Simulation summary

## orthorhombic Zr₂VC₃ in Immm, orthorhombic
HISS results
density of states within about 0.2 eV of the Fermi level: 0.248 states/eV per atom